| Compound | Space group | Functional | Remark | net magnetization [μB/atom] |
|---|---|---|---|---|
| KFeB₃As | I4/mmm | r2SCAN meta-GGA | - | 0.00 |
| Bi₂Mn₂O₃Se₂ | I4/mmm | HSE06 hybrid DFT | - | 0.00 |
| TiGeO₂ | Pmma | r²SCAN+U | the magnetic order is undecided | 0.00 |
| Be11CN6 | R3 | r2SCAN meta-GGA | - | 0.00 |
| Zn2Ga3Ge5 | P2/c | r2SCAN meta-GGA | - | 0.00 |
| molybdenum(III) bromide | R-3c | HSE06+D3 | - | 0.00 |
| PtAu₂CrO₆ | P4₁ | r²SCAN+U | the magnetic order is undecided | 0.23 |
| Fe₃Rh₅Si₂ | R-3m | r2SCAN meta-GGA | - | 0.00 |
| Ba₂Mg₃ZnP₄ | P-3m1 | LAK | - | 0.00 |
| CaB₂TeO₆ | P3₂ | r2SCAN meta-GGA | - | 0.00 |
| La₄CuMn₃P₃O₄Te | P4/nmm | r2SCAN meta-GGA | - | 0.00 |
| Lu₂Zn₂O₅ | P2₁/c | r2SCAN meta-GGA | - | 0.00 |
| Tl₂Sb₄Te | R-3m | r²SCAN+rVV10 | - | 0.00 |
| Au₂HfS₃ | P1 | r²SCAN+rVV10 | - | 0.00 |
| Co₄Rh | I4/m | r2SCAN meta-GGA | - | 1.72 |
| VCr₂Cu | P4/nmm | r2SCAN meta-GGA | - | 0.00 |